Simulation summary

| Compound | System | Theory | Remark | ΔIP vs. bare film (bulk VBM reference, mean of both surfaces) [eV] |
|---|---|---|---|---|
| freestanding (100)-oriented Hf0.5Zr0.5O2 thin film 6 cation layers thick, cut from the ferroelectric orthorhombic Pca2_1 phase | polar axis: c, ordering: alternate Hf and Zr planes, adsorbate loading per face: 2 HF per 26 Å² | HSE06 on r2SCAN+rVV10 geometries | not checked against measurements; the bare film is only metastable; sensitive to the arrangement of H | -0.23 |
| a free-standing (112) film of 8 cation layers cut from tetragonal (P42/nmc) ZrO2 | indexed on a 3.6 × 3.6 × 5.2 Å cell, with 3 × (O replaced by NH) on each face per 37 Å² cell | one-shot HSE06 on r2SCAN+rVV10 orbitals and geometries | not checked against measurements; the bare film is only metastable; sensitive to the arrangement of H | -1.52 |
| freestanding HfO2 membrane with (100) faces and 6 cation layers, derived from the antipolar orthorhombic Pbca polymorph | 2 adsorbed HCl per face per 26 Å² surface unit cell, indices based on a 10.0 × 5.2 × 5.0 Å unit cell | HSE06 on r2SCAN+rVV10 geometries | not checked against measurements; the bare film is only metastable; sensitive to the arrangement of H | 0.94 |